First-principles data

r²SCAN gives CoPt3Ni2 (C2/m) a separation of the closest pair of atoms of 2.582 Å.

BEEF-vdW predicts that Ru<sub>2</sub>Ni<sub>2</sub>Cu (I4/mmm, no. 139) (remark: doubtful: it includes the strain energy of another functional's geometry) has an E<sub>f</sub> of 0.1 eV/atom.

MACE-MPA-0 (machine-learned potential) predicts that La2Ru3RhSi2P2 (C2) has a V/N of 17 Å3/atom.

WC predicts that the Na<sub>2</sub>CdSTe (11-20) surface (P3m1, no. 156) (film thickness 11.4 Å) has a conduction band minimum below the vacuum level of 3.1 eV.

r²SCAN gives the (10-10) surface of AgAlO2 (P63/mmc) (10.0 Å film) a conduction band minimum below the vacuum level of 3.9 eV.

HSE06 gives NiAgCu<sub>2</sub>In<sub>2</sub> (P3m1, no. 156) (remark: doubtful: it includes the strain energy of another functional's geometry) an E<sub>f</sub> of -0.1 eV/atom.

r²SCAN gives Mn<sub>3</sub>Fe<sub>4</sub> (R3, no. 146) (remark: doubtful: the cells may be in different spin or electronic states, so their differences needn't come from the stated change) an average DOS within approximately ±0.4 eV of the Fermi level of 0.936 states/eV per atom, a spin polarization near the Fermi level of 44.21 % and a largest atomic spin magnetic moment of 2.554 μB.

vdW-DF-cx gives the ordered CdS<sub>0.5</sub>Se<sub>0.5</sub> (110) surface (I-42d, no. 122) (film thickness 4.2 Å) (remark: doubtful: it includes the strain energy of another functional's geometry) a surface energy σ of 0.4 J m-2.

r²SCAN gives a substitutional Cd impurity at the Zn site (CdZn) in K<sub>2</sub>NaZnF<sub>6</sub> (I4/m, no. 87) (1-in-4 replacement) a substitutional energy of 1.1 eV.

PBEsol predicts that a substitutional Cu impurity at the Co site (CuCo) (site 3 of 4) in ordered Ta<sub>0.75</sub>Nb<sub>0.25</sub>Co<sub>2</sub> (P3m1, no. 156) (1-in-24 replacement) (remark: doubtful) has a cell spin magnetic moment of 4.715 μB.

r2SCAN+D4 predicts that BaAu<sub>3</sub>Ga<sub>2</sub> (P6/mmm, no. 191) (remark: doubtful) has an average DOS within approximately ±0.4 eV of the Fermi level of 0.501 states/eV per atom.

r2SCAN+D3(BJ) predicts that the Mg<sub>2</sub>PbS<sub>3</sub> (11-20) surface (P-3m1, no. 164) (film thickness 3.8 Å) has a calculated band gap of 3.1 eV.